Compound, Space group, Method, Remark, Result, observed
orthorhombic YZrCo₂Ge₄, "Immm, no. 71", "r2SCAN, from the Fermi surface", -, average unscreened plasma frequency 2.96 eV, -
triclinic ScAl₃O₆, "P1, no. 1", HSE06, -, theoretical smallest valence-to-conduction band separation at the same k-point 6.02 eV, -
CaSbS2Br, Pnma, r2SCAN, -, formation energy per atom -1.31 eV per atom, -
orthorhombic LuNiB₄, "Cmmm, no. 65", r2SCAN, -, incompressibility 212 GPa, -
WC-type ZrS, P-6m2, r2SCAN+rVV10, -, theoretical density 5.76 g/cm3; cohesive energy (E_coh) 6.43 eV per atom; electronic DOS g(EF) 0.07 per eV per atom, -
cubic Th₄SbTe₃, "Pm3̄m, no. 221", r2SCAN, -, "solar-weighted absorptance of a planar surface 42 %; −Re(ε)/Im(ε) at a wavelength of 800 nm 1.55; optical reflectance for 800 nm light 74 %; daylight transmittance at a film thickness of 10 nm 59 %; difference in reflectivity between polarization directions at a wavelength of 800 nm 0 points; Ep,mid/Ep,max of the three principal plasma energies 1", -
tetragonal CaPbPoTe, "P4/mmm, no. 123", r2SCAN+rVV10, -, magnetic moment per atom 0.00 μ_B/atom, -
beta-tin selenide, -, "r2SCAN, averaged at 300 K", -, average effective mass of holes 0.12 m_e, "SnSe (orthorhombic, distorted NaCl, Pnma): hole mass 0.15 m_e"
orthorhombic ordered In₀.₅Ga₀.₅Se, "Pmn2₁, no. 31", r2SCAN+rVV10, -, theoretical density 5.77 g/cm3; energy relative to the most stable decomposition products 69 meV/atom; cohesive energy (E_coh) 3.37 eV per atom, -
tetragonal AgAlSiTe₄, "I4̄, no. 82", r2SCAN+rVV10, -, V/N 30.4 A^3/atom, -
cubic CaAcRh₄, "F4̄3m, no. 216", PBEsol with the coupling to phonons, -, γ 15.53 mJ/(mol K²), -
monoclinic HfSeS₂, "P2₁/m, no. 11", r2SCAN+rVV10, without LO-TO splitting, highest optical phonon frequency at Γ 525 cm^-1, -
PbBr3, R-3, r2SCAN, -, formation energy per atom -0.69 eV per atom, -
rhombohedral Ba₂NdSbO₆, "R3̄, no. 148", r2SCAN, -, theoretical density 6.68 g/cm3; energy relative to the most stable decomposition products -89 meV/atom, -
Pd6PbSe2, I4mm, r2SCAN, -, formation energy per atom -0.27 eV per atom, -
tetragonal TaIr, "I4₁/amd, no. 141", r2SCAN, -, magnetic moment per atom 0.00 μ_B/atom, -